Simulation summary

Mo on free-standing pristine 1L 1H-WSe₂ under +6% biaxial strain (tensile) by RPBE on r²SCAN+rVV10 geometries (remark: not checked against measurements; may not be converged; a trap on the path costs more to leave; this method shows no barrier at that structure) => barrier to pass through the sheet from where it lands -0.01 eV
BN (F4̄3m), Bi_N at the (111) CTB, ortho-twin, in the 0 charge state by PBEsol on r²SCAN geometries (remark: not checked against measurements) => segregation energy (on the site nearest the fault plane, negative if bound) -0.416 eV
tungsten segregated at the Mo(110)∥N-terminated wz-AlN(0001̄) coincidence interface, 1 solute per 0.84 nm², 6:5 surface unit cell match, twist angle 19.5°, AlN strain 1.4% and -0.6% by DFT-PBEsol (remark: the same calculation in r2SCAN missed its lab check; an idealized interface, with no sites tried inside the AlN; includes a transfer of charge that parted faces wouldn't have) => Rice-Wang change in the work of separation per solute atom (negative if embrittling) (solute on the AlN fracture surface) -2.59 eV
amorphous InGaZnO4, O atom (bonded to 3 In and 1 Ga; 2.86 Å from the defect) at interstitial H (charge +1; as a hydroxyl; nearest metals Ga at 2.5 Å, Zn at 2.5 Å, Zn at 2.7 Å, Ga at 2.8 Å and Ga at 3.0 Å) by DFT-r2SCAN (remark: such values missed their lab check; a learned potential made the glass; includes a lasting rearrangement of the glass) => quadrupole coupling C_Q of ¹⁷O 1.62 MHz, field-gradient asymmetry η 0.39
one Ta atom on suspended single-layer 1H-MoS₂ with a pair of neighbouring V_S in the upper face, adatom arriving from the upper side, at its relaxed position, 79-atom periodic layer by HSE06+rVV10 on r²SCAN+rVV10 geometries => highest filled level relative to the vacuum (on the atom's side) -5.56 eV, lowest empty level relative to the vacuum (on the atom's side) -4.48 eV
RhCl(PF₃)⁺ + PF₃ + 2e⁻ channel in electron ionization of gas-phase RhCl(PF₃)₂ by B2GP-PLYP-D3(BJ)//ωB97X-D3(BJ) (remark: not checked against measurements) => thermochemical threshold energy at 0 K 11.02 eV
Si dangling bond (backed by three O) with added Cl near the interface of SiO2 on Si0.75Ge0.25(110) strained to Si, 4.3 Å from interface 2 on the amorphous SiO₂ side by DFT-HSE06 (remark: one site in one model) => net spin moment (charge state 0) 0.00 μB, length of the Cl atom's shortest bond, to Si (charge state 0) 2.005 Å, intrinsic atomic orbital (IAO) charge of the Cl atom (charge state 0) -0.27 e
the reaction C2H2* → CHC* + H* on Mo/N-terminated β-Mo2N(001) by r²SCAN+rVV10//rev-vdW-DF2 (remark: not checked against measurements) => reaction energy (each species adsorbed separately) -0.10 eV
a-Si₃N₄ with an areal density of 4.3 per nm² for NH₂ and 4.3 per nm² for NH, reaction N-H* + Ge2H6 → N-GeH2(GeH3)* + H2, lateral cell area: 1.16 nm² by optB88-vdW//r²SCAN+rVV10 (remark: r2SCAN+rVV10 missed its lab check on barriers; its edge-sharing tetrahedra may be unusually reactive; one patch of a glass that a learned potential made; the slab has a lower form) => activation barrier (from the adsorbed state) 1.85 eV, transition-state energy (relative to the separated reactants) 1.29 eV
reaction [Ge(OH)₅]⁻ + C₄H₆O₆ ⇌ [Ge(C₄H₄O₆)(OH)₃(H₂O)]⁻ + H₂O in aqueous solution, ligand, in any protonation state: L-tartrate by r²SCAN-D4/SMD//B3LYP-D4 with 12 explicit outer waters (remark: not checked against measurements, and ωB97M-V/SMD's mean absolute error on binding constants is 1.8 log units) => log10 of the equilibrium constant at 25 °C 12.1
wurtzite AlN with Sc on 8.33% of the cation sites, (0001) film at -2% biaxial strain, one quasi-random Al44Sc4N48 cell, uniform polarization reversal through the layered hexagonal structure by DFT-r2SCAN (remark: the same calculation in r2SCAN+rVV10 missed its lab check; real films switch at far lower fields) => intrinsic coercive field from the path's steepest slope (forward) 43.4 MV/cm, intrinsic coercive field from the path's steepest slope (backward) 43.4 MV/cm
hydroxylated rutile-SnO₂(110) carrying 4.7 terminal OH nm⁻² and 4.7 bridging OH nm⁻², reaction O-H* + O-Sn(NMe2)3* → (O)2Sn(NMe2)2* + HNMe2 (later ligand exchange; following O-H* + Sn(NMe2)4 → O-Sn(NMe2)3* + HNMe2; the grafted Sn is bonded to one O and one OH of the surface), 1.29 nm² slab cell by r²SCAN+rVV10 (remark: this method missed its lab check on barriers; a lower path may exist; other bonds change too; sensitive to the slab's thickness) => reverse barrier (from the adsorbed products) 0.51 eV, overall barrier (largest rise from any state to a later one, desorption included) 0.96 eV
Ru(C₂H₅)Cl(CO)₃* + H* -> RuCl(CO)₃* + C₂H₆* step on the Al-terminated RuAl(100) slab by harmonic transition-state theory on RPBE//rev-vdW-DF2 (remark: a much lower path may exist) => log10 of the forward rate constant in s⁻¹ (200 °C, per site at unit coverages) -5.1, log10 of the forward rate constant in s⁻¹ (300 °C, per site at unit coverages) -2.0, log10 of the forward rate constant in s⁻¹ (400 °C, per site at unit coverages) 0.1, log10 of the backward rate constant in s⁻¹ (300 °C, per site at unit coverages) -11.3
Hf₀.₅Zr₀.₅O₂ with the monoclinic P21/c structure and 6.25% cationic substitution by Ge, coherent with the (111) plane of the polar phase at 0% biaxial strain, in its own most stable orientation, one SQS supercell (Hf₁₅Zr₁₅Ge₂O₆₄) by r²SCAN+rVV10 (remark: the monoclinic phase is strongly distorted) => effective coordination number of Ge 5.5, mean bond length of Ge 1.921 Å, effective coordination number of Hf 6.2, mean bond length of Hf 2.117 Å, effective coordination number of Zr 6.1, mean bond length of Zr 2.120 Å
the gas-phase dissociative electron attachment e⁻ + ZrO(OH)2 → Zr(OH)2⁻ + O by B2GP-PLYP-D3(BJ)//ωB97X-D3(BJ) (remark: not checked against measurements) => thermochemical threshold energy at 0 K 7.01 eV
(001)-oriented SrRuO₃/P4mm-PbTiO₃/SrRuO₃ heterostructure with SrO-terminated electrodes under short-circuit boundary conditions, 25 cation layers, TiO₂-terminated, cubic perovskite SrRuO₃ strained to match the film, abrupt interfaces, single domain by LDA on r²SCAN+rVV10 geometries (remark: the same calculation in r2SCAN+rVV10 missed its lab check; sensitive to spin; carriers spilled into the film in r2SCAN+rVV10, so barriers and fields reflect a pinned band edge, not the interface; includes any change in the interface's bonding) => change in the electron barrier on polarization switching (pointing away from the electrode minus toward it) 1.62 eV